PtTe$_{4}$V [P2/m]
functional: LDA (VWN)
calculated VBM–CBM gap: 0.0 eV

HfS2 [P-3m1], on the lattice of HfSe2
functional: LDA
calculated direct band gap: 1.792 eV